Computed values

[harmonic transition-state theory on r2SCAN+rVV10//rev-vdW-DF2] the reaction HfH(NH)Cl* → HfH(NH)* + Cl* on Hf/N-terminated HfN(100) (remark: the same calculation in rev-vdW-DF2 missed its lab check on barriers): log10 of the forward rate constant in s⁻¹ (200 °C) = 2.6, log10 of the forward rate constant in s⁻¹ (300 °C) = 4.4, log10 of the forward rate constant in s⁻¹ (400 °C) = 5.7, log10 of the backward rate constant in s⁻¹ (300 °C, per site at unit coverages) = 7.8
[harmonic transition-state theory on optB88-vdW//rev-vdW-DF2] the reaction CH3O* → CH3* + O* on Ir(100) (remark: the same calculation in rev-vdW-DF2 missed its lab check on barriers): log10 of the forward rate constant in s⁻¹ (200 °C) = -3.6, log10 of the forward rate constant in s⁻¹ (300 °C) = -0.6, log10 of the forward rate constant in s⁻¹ (400 °C) = 1.5, log10 of the backward rate constant in s⁻¹ (300 °C, per site at unit coverages) = -2.5
[harmonic transition-state theory on optB88-vdW//rev-vdW-DF2] the reaction SiH3N(CH3)2* → SiH2N(CH3)2* + H* on Si-terminated tetragonal MoSi2(112) precovered with 2.4 (CH3)3CN per nm², 1.65 nm² cell (remark: the same calculation in rev-vdW-DF2 missed its lab check on clean surfaces' barriers; may be too fast, as any rise to the separated fragments isn't counted): log10 of the forward rate constant in s⁻¹ (200 °C) = -1.9, log10 of the forward rate constant in s⁻¹ (300 °C) = 0.3, log10 of the forward rate constant in s⁻¹ (400 °C) = 1.8, log10 of the reaction probability per collision from the gas (300 °C, if the layer doesn't block it) = -11.6
[harmonic transition-state theory on rev-vdW-DF2] reaction Si3H8* → SiH3SiH2* + SiH3* on Co/Si-terminated CoSi(100) precovered with 3.2 Me-amd per nm², 1.56 nm² cell, Me-amd: N,N'-dimethylacetamidinate (remark: this method missed its lab check on clean surfaces' barriers; it may split as it lands; the layer has a lower arrangement that the search missed; the barrier may be far too high, as the path may not begin at the reactant's lowest pose; the barrier may be too low, as DFT didn't follow the whole path): log10 of the forward rate constant in s⁻¹ (200 °C) = -8.5, log10 of the forward rate constant in s⁻¹ (300 °C) = -5.2, log10 of the forward rate constant in s⁻¹ (400 °C) = -2.9
[harmonic transition-state theory on RPBE//rev-vdW-DF2] reaction N2H4* → 2 NH2* on Ru(0001) precovered with 2.0 tmm per nm², 1.02 nm² cell, tmm: trimethylenemethane: log10 of the forward rate constant in s⁻¹ (200 °C) = 10.8, log10 of the forward rate constant in s⁻¹ (300 °C) = 11.2, log10 of the forward rate constant in s⁻¹ (400 °C) = 11.5, log10 of the backward rate constant in s⁻¹ (300 °C, per site at unit coverages) = -5.7
[harmonic transition-state theory on rev-vdW-DF2] reaction MoO2(acac)2* + O* → MoO2(CH3C(O)CC(CH3)O)(acac)* + OH* on Mo(110) precovered with 9.1 O per nm², 1.75 nm² cell, acac: acetylacetonate (remark: this method missed its lab check on clean surfaces' barriers; may be too fast, as any rise to the separated fragments isn't counted): log10 of the forward rate constant in s⁻¹ (200 °C, per site at unit coverages) = -2.4, log10 of the forward rate constant in s⁻¹ (300 °C, per site at unit coverages) = 0.3, log10 of the forward rate constant in s⁻¹ (400 °C, per site at unit coverages) = 2.2
[harmonic transition-state theory on r2SCAN+rVV10//rev-vdW-DF2] reaction Rh(Me-amd)(CO)2* → Rh(Me-amd)(CO)* + CO* on Rh(111) precovered with 23.5 B per nm², 1.57 nm² cell, Me-amd: N,N'-dimethylacetamidinate (remark: the same calculation in rev-vdW-DF2 missed its lab check on clean surfaces' barriers; the surface itself rearranges; an adsorbed state may be short-lived; the layer has a lower arrangement that the search missed; the search may have missed a lower arrangement of the layer; the slab's lower magnetic state isn't used; may be too fast, as any rise to the separated fragments isn't counted): log10 of the forward rate constant in s⁻¹ (200 °C) = 2.2, log10 of the forward rate constant in s⁻¹ (300 °C) = 4.7, log10 of the forward rate constant in s⁻¹ (400 °C) = 6.5
[harmonic transition-state theory on rev-vdW-DF2] the reaction AlH(N(CH3)2)* → Al(N(CH3)2)* + H* on Al-terminated NiAl(100) (remark: this method missed its lab check on barriers): log10 of the forward rate constant in s⁻¹ (200 °C) = 10.1, log10 of the forward rate constant in s⁻¹ (300 °C) = 10.7, log10 of the forward rate constant in s⁻¹ (400 °C) = 11.1, log10 of the backward rate constant in s⁻¹ (300 °C, per site at unit coverages) = 9.2
[harmonic transition-state theory on rev-vdW-DF2] surface reaction CH3NH* → CH3* + NH* on θ-phase CuAl2(101) (Al/Cu termination) (remark: this method missed its lab check on barriers): log10 of the forward rate constant in s⁻¹ (200 °C) = -6.6, log10 of the forward rate constant in s⁻¹ (300 °C) = -3.0, log10 of the forward rate constant in s⁻¹ (400 °C) = -0.4, log10 of the backward rate constant in s⁻¹ (300 °C, per site at unit coverages) = -7.7
[harmonic transition-state theory on optB88-vdW//rev-vdW-DF2] the reaction SiN(C(CH3)(NCH3))(CH3)* → Me-amd* + Si* on Co(0001), Me-amd: N,N'-dimethylacetamidinate (remark: the same calculation in rev-vdW-DF2 missed its lab check on barriers): log10 of the forward rate constant in s⁻¹ (200 °C) = 10.2, log10 of the forward rate constant in s⁻¹ (300 °C) = 10.6, log10 of the forward rate constant in s⁻¹ (400 °C) = 10.9, log10 of the backward rate constant in s⁻¹ (300 °C, per site at unit coverages) = 10.6
[harmonic transition-state theory on rev-vdW-DF2] the reaction HCHO* → CH2* + O* on Al/Cu-terminated η2-CuAl(001) (axes b < c < a) (remark: this method missed its lab check on barriers): log10 of the forward rate constant in s⁻¹ (200 °C) = 3.6, log10 of the forward rate constant in s⁻¹ (300 °C) = 5.3, log10 of the forward rate constant in s⁻¹ (400 °C) = 6.5, log10 of the backward rate constant in s⁻¹ (300 °C, per site at unit coverages) = -1.7, log10 of the reaction probability per collision from the gas (300 °C) = 0.0
[harmonic transition-state theory on rev-vdW-DF2] reaction Ru(acac)3* → Ru(CH3C(O)CC(CH3)O)(acac)2* + H* on Al-terminated RuAl(100) precovered with 4.3 C2H5 per nm², 1.61 nm² cell, acac: acetylacetonate (remark: this method missed its lab check on clean surfaces' barriers; may be too fast, as any rise to the separated fragments isn't counted): log10 of the forward rate constant in s⁻¹ (200 °C) = -9.0, log10 of the forward rate constant in s⁻¹ (300 °C) = -5.1, log10 of the forward rate constant in s⁻¹ (400 °C) = -2.3, log10 of the reaction probability per collision from the gas (300 °C, if the layer doesn't block it) = -22.4
[harmonic transition-state theory on rev-vdW-DF2] dissociation of adsorbed SiH3I into adsorbed SiH2I and H on the Co/Si-terminated CoSi2(110) surface (remark: this method missed its lab check on barriers; it probably has a faster way to split): log10 of the forward rate constant in s⁻¹ (200 °C) = 12.6, log10 of the forward rate constant in s⁻¹ (300 °C) = 12.8, log10 of the forward rate constant in s⁻¹ (400 °C) = 12.8, log10 of the backward rate constant in s⁻¹ (300 °C, per site at unit coverages) = 11.6, log10 of the reaction probability per collision from the gas (300 °C) = 0.0
[harmonic transition-state theory on optB88-vdW//rev-vdW-DF2] the reaction CH2CH* → CH2C* + H* on Si/Ti-terminated Ti5Si3(0001) (remark: the same calculation in rev-vdW-DF2 missed its lab check on barriers; the program warned about an electronic state): log10 of the forward rate constant in s⁻¹ (200 °C) = 5.8, log10 of the forward rate constant in s⁻¹ (300 °C) = 7.2, log10 of the forward rate constant in s⁻¹ (400 °C) = 8.1
[harmonic transition-state theory on rev-vdW-DF2] the reaction TaF5* → TaF4* + F* on Si-terminated TaSi2(10-12) precovered with 17.7 Ta per nm², 1.53 nm² cell (remark: this method missed its lab check on clean surfaces' barriers; an adsorbed state may be short-lived; the layer has a lower arrangement that the search missed; the surface itself rearranges; a lower path, on which other bonds change too, may exist; may be too fast, as any rise to the separated fragments isn't counted): log10 of the forward rate constant in s⁻¹ (200 °C) = 6.9, log10 of the forward rate constant in s⁻¹ (300 °C) = 7.9, log10 of the forward rate constant in s⁻¹ (400 °C) = 8.6
[harmonic transition-state theory on r2SCAN+rVV10//rev-vdW-DF2] SiH3Cl(ads) → SiH2Cl(ads) + H(ads) on Mo3Si(110) (Si termination, Br precoverage 7.4 nm⁻²), 1.35 nm² of surface per periodic cell (remark: the same calculation in rev-vdW-DF2 missed its lab check on clean surfaces' barriers; the layer rearranges into a higher form than its reference, and a lower one may exist): log10 of the forward rate constant in s⁻¹ (200 °C) = 2.3, log10 of the forward rate constant in s⁻¹ (300 °C) = 3.8, log10 of the forward rate constant in s⁻¹ (400 °C) = 4.9, log10 of the backward rate constant in s⁻¹ (300 °C, per site at unit coverages) = 8.7, log10 of the reaction probability per collision from the gas (300 °C, if the layer doesn't block it) = -8.9